Simulation summary

Q: What does r2SCAN give for PtNiCoTa in Pmmm (remark: The state that began with all its spins parallel has lost its moments, and lies 11 meV per spin above this order in r2SCAN, which is far less than parallel spins do in the model. So its spins don't follow the model, and none of these values can be relied on)?
A: The mean spins by Hirshfeld partitioning (Co) is 0.88 μB.

Task: estimate the r2SCAN result for Cu₂Rh₅Cr in I4/mmm.
Answer: mean spins by Hirshfeld partitioning (Cr) 2.52 μB